Simulation summary

Ru2CuAl3 (P4/nmm) was studied in DFT (LDA) (remark: doubtful: it includes the strain energy of another functional's geometry), where its ΔEf equals -0.55 eV per atom.
A Hg-on-Ga substitution (HgGa) in MnGaGe (P4/nmm, #129) (1/8 substitution) was studied in DFT (LDA) (remark: doubtful: it includes the strain energy of another functional's geometry), where its substitution energy equals 1.56 eV.
Within DFT-r2SCAN, a neutral Ba-site vacancy (VBa) (site 1 of 2) in Ba3As2P (P-62m, #189) (cell size N_atoms = 36) is found to have an average outward relaxation of the first-neighbor shell around the defect of 0.131 Å and a maximum displacement of a host atom from its unrelaxed position of 0.205 Å.
SrAu3Sn2(110) surface (C2/m, #12) (t_film = 9.2 Å) was studied in DFT-PBEsol, where its surface formation energy equals 0.72 J/m².